First-principles data

trigonal Ni₂CoFeMn₂ in No. 156 by PBEsol → atomic volume 11.3 Å³/atom
cubic AlPtMn₆ in No. 200 by r2SCAN → net magnetization 2.83 μB/atom